Computed values

* amorphous InGaZnO_x (In/Ga/Zn molar ratio 1/2/1), Ga atom (bonded to 4 O; 3.66 Å from the defect) at an O vacancy (charge 0; the missing O was bonded to 2 Ga and 1 Zn; nearest metals Ga at 1.6 Å, Ga at 1.9 Å, Zn at 2.6 Å, Ga at 3.0 Å and Ga at 3.1 Å): LAK on r2SCAN geometries (remark: such values missed their lab check; a learned potential made the glass) ⁷¹Ga quadrupole coupling C_Q (eQV_zz/h) -19.1 MHz
* amorphous oxide of In and Ga in the atomic ratio 2:1, Ga atom (bonded to 5 O; 3.50 Å from the defect) at interstitial H (charge +1; as a hydroxyl; nearest metals In at 2.3 Å, In at 2.6 Å, In at 2.7 Å, In at 2.7 Å and Ga at 3.0 Å): LAK on r2SCAN geometries (remark: such values missed their lab check; a learned potential made the glass) ⁷¹Ga quadrupole coupling C_Q (eQV_zz/h) 9.1 MHz
* amorphous oxide of In and Ga in the atomic ratio 1:5, Ga atom (bonded to 5 O; to 4 O without the defect; 3.03 Å from the defect) at an O vacancy holding one H (charge +1; as H on metal; the missing O was bonded to 1 In and 2 Ga; nearest metals Ga at 1.8 Å, In at 2.3 Å, Ga at 3.0 Å, Ga at 3.6 Å and Ga at 3.7 Å): HSE06 on r2SCAN geometries (remark: such values missed their lab check; a learned potential made the glass; includes a lasting rearrangement of the glass) ⁷¹Ga quadrupole coupling C_Q (eQV_zz/h) -26.9 MHz
* amorphous Ga-Zn oxide (Ga:Zn = 2:1), Ga atom (bonded to 4 O; 2.50 Å from the defect) at interstitial H (charge -1; as H on metal; nearest metals Zn at 1.7 Å, Zn at 1.7 Å, Ga at 2.5 Å, Ga at 3.1 Å and Ga at 3.3 Å): r2SCAN meta-GGA (remark: such values missed their lab check; a learned potential made the glass; usually not the lowest form at this charge; includes a lasting rearrangement of the glass) ⁷¹Ga quadrupole coupling C_Q (eQV_zz/h) -12.5 MHz, quadrupolar asymmetry 0.76
* amorphous In-Ga oxide (In:Ga = 1:2), Ga atom (bonded to 5 O at 1.89 to 1.97 Å), defect-free, quenched sample 3: HSE06 on r2SCAN geometries (remark: such values missed their lab check; a learned potential made the glass) ⁷¹Ga quadrupole coupling C_Q (eQV_zz/h) -10.1 MHz
* amorphous oxide of Ga and Zn in the atomic ratio 1:2, Ga atom (bonded to 4 O at 1.81 to 1.88 Å) (the lower in coupling of 2 such), defect-free, melt-quenched sample 6: r2SCAN meta-GGA (remark: such values missed their lab check; a learned potential made the glass; the sign means little, as η is near 1) ⁷¹Ga quadrupole coupling C_Q (eQV_zz/h) 12.6 MHz, quadrupolar asymmetry 0.93
* amorphous Ga-Zn oxide (Ga:Zn = 5:1), Ga atom (bonded to 6 O at 1.89 to 2.12 Å), defect-free, quenched sample 8: HSE06 on r2SCAN geometries (remark: such values missed their lab check; a learned potential made the glass; the sign means little, as η is near 1) ⁷¹Ga quadrupole coupling C_Q (eQV_zz/h) -17.0 MHz
* a-InGaZnO4 cooled at a rate of 3 × 10¹² K/s, Ga atom (bonded to 4 O; 3.04 Å from the defect) at an O vacancy with one H 2.3 Å away (charge -1; as H on metal; the missing O was bonded to 2 In and 1 Ga; the metals nearest to the vacant site are Ga at 1.4 Å, In at 1.8 Å, In at 2.2 Å, Ga at 3.3 Å and Zn at 3.5 Å): LAK on r2SCAN geometries (remark: such values missed their lab check; a learned potential made the glass; metals trap two of the electrons, and in HSE06 such forms are almost never as stable as charge +1) ⁷¹Ga quadrupole coupling C_Q (eQV_zz/h) -26.0 MHz